| Crystal | Symmetry | System | Theory | Plasma frequency of the Drude term [eV] |
|---|---|---|---|---|
| SrCaPb4Sn2 | P4/mmm | - | r2SCAN, from the optical spectrum | 4.36 |
| rhombohedral LiBa4O3 (lithium barium oxide) | R-3m, #166 | - | r2SCAN, from the optical spectrum | 2.66 |
| tetragonal Ba4Ti5P2O9 | P4/mmm, #123 | - | r2SCAN, from the optical spectrum | 2.25 |
| hexagonal Ca-Ga-Sn compound CaGaSn | P6_3/mmc, #194 | wavelength: 300, thickness: 10 | PBEsol, from the optical spectrum | 2.01 |
| rhombohedral Na-Li-Sn compound NaLi5Sn4 | R3m, #160 | - | r2SCAN, from the optical spectrum | 2.75 |
| tetragonal Pt5ZnAs (platinum zinc arsenide) | P4/mmm, #123 | - | r2SCAN, from the optical spectrum | 4.31 |
| cubic Mg-Nb-Pt compound MgNbPt | F-43m, #216 | wavelength: 633, thickness: 10 | PBE, from the optical spectrum | 4.02 |
| tetragonal CaAu2Si2 (calcium gold silicide) | I4/mmm, #139 | - | r2SCAN, from the optical spectrum | 5.72 |
| rhombohedral AuSb4 (gold antimonide) | R-3m, #166 | - | r2SCAN, from the optical spectrum | 5.35 |
| tetragonal NaSr3Bi4I2 (sodium strontium bismuth iodide) | I4/mmm, #139 | - | r2SCAN, from the optical spectrum | 5.57 |
| tetragonal YNi2Si2 (yttrium nickel silicide) | I4/mmm, #139 | - | r2SCAN, from the optical spectrum | 5.73 |
| tetragonal SrPt2Si2 (strontium platinum silicide) | I4/mmm, #139 | - | r2SCAN, from the optical spectrum | 5.65 |
| tetragonal Sr-Cd compound SrCd4 | I4/mmm, #139 | wavelength: 300, thickness: 10 | PBEsol, from the optical spectrum | 6.35 |
| hexagonal Y-Cu compound YCu2 | P6/mmm, #191 | - | r2SCAN, from the optical spectrum | 5.57 |
| hexagonal Mg-Ir-Al compound Mg6IrAl2 | P-62m, #189 | - | r2SCAN, from the optical spectrum | 5.14 |
| trigonal LiNbTe2 (lithium niobium telluride) | P-3m1, #164 | - | r2SCAN, from the optical spectrum | 2.15 |
| cubic Na-Li-Au-In compound NaLiAuIn | F-43m, #216 | - | r2SCAN, from the optical spectrum | 6.74 |
| monoclinic Pd2IrTe4 (palladium iridium telluride) | P2/m, #10 | - | r2SCAN+rVV10, from the optical spectrum | 3.53 |
| cubic Pt4Al5Si3 (platinum aluminum silicide) | P-43m, #215 | - | r2SCAN, from the optical spectrum | 5.61 |
| KCu2S2 | Imm2 | wavelength: 633, thickness: 10 | r2SCAN, from the optical spectrum | 3.26 |
| trigonal Cd8Si25C25 | P3m1, #156 | wavelength: 450, thickness: 10 | PBEsol, from the optical spectrum | 2.62 |
| PtInGa | P4/nmm | - | r2SCAN, from the optical spectrum | 7.58 |
| hexagonal Na-Hg compound Na5Hg3 | P6_3/mcm, #193 | - | r2SCAN, from the optical spectrum | 4.26 |
| tetragonal Y-Au compound YAu8 | I4/mmm, #139 | - | r2SCAN, from the optical spectrum | 5.27 |